Compound, Symmetry, System, observed, Functional, Remark, ω_max(Γ) [cm^-1]
CuMoTaV, #216, -, -, PET-OMat-S (machine-learned potential), without LO-TO splitting, 216
Cd2GeTe4, I-4, -, -, PET-MAD-S 1.6 (machine-learned potential), without LO-TO splitting, 230
hexagonal close-packed Ti, -, (10-10) plane strained biaxially by -1.2%, -, GFN1-xTB (tight binding), without LO-TO splitting, 309
Co2PbSn3, #42, P = 8 GPa, -, PBEsol, without LO-TO splitting, 248
FeGeMn2, #216, -, -, HSE06, doubtful; without LO-TO splitting, 214
beta-Sn, I41/amd, -, "highest zone-centre phonon = 132.5 cm⁻¹ (β-Sn, Γ5 mode, neutron scattering)", PBEsol, without LO-TO splitting, 132
AsGd5Sb4, #139, -, -, PBEsol, without LO-TO splitting, 175
In3Te2W, #139, -, -, MACE-MPA-0 (machine-learned potential), without LO-TO splitting, 203
PbSe, P63/mmc, -, -, r2SCAN, without LO-TO splitting, 147
As2ScTi2Zr, #107, -, -, MACE-MPA-0 (machine-learned potential), without LO-TO splitting, 281
C2HfNb, #123, -, -, PET-OMAD-S (machine-learned potential), without LO-TO splitting, 605
Ba2Ag2Al, Immm, on the lattice of Sr2Ag2Al, -, PBEsol, without LO-TO splitting, 251
Mo2Nb, #65, -, -, PET-OMAD-S (machine-learned potential), without LO-TO splitting, 255
MgN2Zr, #141, -, -, PET-OMat-S (machine-learned potential), without LO-TO splitting, 523
NbRh, #10, P = 6 GPa, -, r2SCAN, without LO-TO splitting, 221
BrClH2K4, #10, P = 6 GPa, -, PET-OMAD-S (machine-learned potential), without LO-TO splitting, 852
CHfZr, #156, -, -, r2SCAN, without LO-TO splitting, 554
Y3AgZn2, P-3m1, -, -, PET-OMAD-S (machine-learned potential), without LO-TO splitting, 148
RuGa2, Fddd, at 4.5 GPa, -, HSE06, without LO-TO splitting, 307
AlCa2Ga, #160, in the unit cell of Ba2GaAl, -, HSE06+D3(BJ), "doubtful: differences from other cells or methods may come from unequal k-meshes, smearings or other settings; without LO-TO splitting", 321
Ni3Pt, #166, sheared by +1.5% between the [1-100] and [0001] axes, -, PBEsol, without LO-TO splitting, 293
Pt9Al2In, P-3m1, -, -, r2SCAN, without LO-TO splitting, 230
Fe3Mn2, #69, P = 6 GPa, -, PET-OMat-S (machine-learned potential), without LO-TO splitting, 321
Heusler AlCo2Nb, #225, sheared by +4.5% between the [001] and [110] axes, -, PET-OMat-S (machine-learned potential), without LO-TO splitting, 327